Simulation summary

With r²SCAN+rVV10, we obtain for C9H9CrNO7 (Cc) a Bader partial charge averaged over N sites of -1.12 e, a Bader partial charge averaged over H sites of 0.14 e, a Bader partial charge averaged over Cr sites of 1.30 e, a Bader partial charge averaged over C sites of 0.78 e and a Bader partial charge averaged over O sites of -1.21 e.